Simulation summary

Q: What does PBEsol + non-self-consistent spin-orbit coupling on rescaled r2SCAN geometries give for an isolated [100] nanowire with a diameter of 0.57 nm, made of WSi$_{2}$ [No. 139] (6 atoms per repeat, as W2Si4, 300 K, current along the wire) (remark: not checked against measurements; partly reconstructed from the ideal cut; very sensitive to the Fermi level)?
A: The ballistic Landauer conductance is 1.37 G₀, the ballistic electrical conductance divided by cross-section area is 0.424 ×10¹⁵ S/m², the Sharvin conductance per unit area relative to the bulk value is 3.23 and the σ/σ$_{bulk}$ in the constant relaxation time approximation with τ = τ$_{bulk}$ is 1.72.

Q: What does HISS give for a Ge dangling bond (backed by two Ge and one Si) near the interface of SiO2 on relaxed Si0.25Ge0.75(001) (0.5 Å into the Si0.25Ge0.75 from interface 2, total charge 0, reaction: Ge• + H2 → Ge-H + H) (remark: one path at one site in one model; the released atom ends up bonded, not free; more than one step, with one saddle converged; the same calculation in HSE06 missed its lab check)?
A: The E$_{TS}$ − E$_{IS}$ is 1.35 eV.

Task: estimate the RPBE ΔSCF on r2SCAN+rVV10 geometries result for a Zr atom (bonded to 4 Cl, and to 2 Si and 3 Ni of the surface) of intact adsorbed ZrCl4 on bare NiSi (010) substrate (Pnma axes, b < a, c) (coverage 0.89 per nm²) (remark: its lab check passed, but had no case like this; the thin slab distorts; the surface is metastable, as it has a lower form; its calibration, in a metal, may not carry over; a bond of the surface opens; less sure for a transition metal in a compound).
Answer: Zr 3d5/2 core-level binding energy relative to E$_{F}$ (calibrated against one experimental peak) 180.58 eV

Task: estimate the B2GP-PLYP-D3(BJ)//ωB97X-D3(BJ) result for O⁻ production by DEA to gas-phase VO$_{2}$Br with VOBr as the neutral fragment (remark: not checked against measurements).
Answer: 0 K thermochemical limit for the reaction 4.77 eV

Task: estimate the HSE06-D3(BJ)//r2SCAN+rVV10 result for the reaction O-H* + SiMe3(NMe2) → O-SiMe3* + HNMe2 (first ligand exchange) on hydroxylated MgO(111), with 13.1 bridging OH per nm² (0.91 nm² cell) (remark: r2SCAN+rVV10 missed its lab check on barriers; a lower path may exist; other bonds change too; the saddle covers only part of the step).
Answer: E$_{a}$ from the adsorbed state 1.92 eV, apparent activation energy (TS relative to the separated reactants) 1.16 eV, E$_{a}$,rev (from adsorbed products) 2.76 eV and maximum uphill energy along the full pathway through desorption, from any state to any later one 1.92 eV

Task: estimate the RPBE//rev-vdW-DF2 result for the reaction SiCl3I* → SiCl2I* + Cl* on Si-terminated Mo3Si(110) (remark: an adsorbed state has a lower form, perhaps behind a barrier; DFT didn't follow the whole path; the reactant is unbound in this method, so this means little).
Answer: activation barrier relative to the adsorbed reactant 0.30 eV

Q: What does transition-state theory on optB88-vdW//r2SCAN+rVV10 give for the reaction O-H* + Mo(cht)(CO)3 → O-Mo(CO)3(cht·H)* (Mo(cht)(CO)3 = tricarbonyl(cycloheptatriene)molybdenum) on OH-terminated amorphous SiO$_{2}$ (4.1 OH nm⁻²) (1.45 nm² cell, gas at 10 Pa) (remark: r2SCAN+rVV10 missed its lab check on sticking probabilities; a lower path may exist; one patch of a glass that a learned potential made; the slab has a lower form)?
A: The Arrhenius E$_{a}$ of the reaction from the adsorbed state at 250 °C is 1.01 eV, the common logarithm of the forward reaction rate coefficient (per second, from the adsorbed state) at 250 °C is 4.1, the log10 of the rate constant of the reverse reaction in s⁻¹ at 250 °C is 3.7 and the log10 of the forward rate per site in s⁻¹ at 250 °C, ignoring the reverse reaction is 1.3.

Task: estimate the detailed balance with unit sticking on r2SCAN+rVV10//rev-vdW-DF2 result for the Si-terminated C54-TiSi$_{2}$(111) surface with adsorbed cyclo[CH$_{2}$CH$_{2}$CH$_{2}$CH$_{2}$CH$_{2}$] (remark: the same calculation in rev-vdW-DF2 missed its lab check on binding energies).
Answer: log10 of the thermal desorption rate constant k$_{des}$ in s⁻¹ at 200 °C 11.8, log10 of the thermal desorption rate constant k$_{des}$ in s⁻¹ at 300 °C 12.4 and log10 of the thermal desorption rate constant k$_{des}$ in s⁻¹ at 400 °C 12.8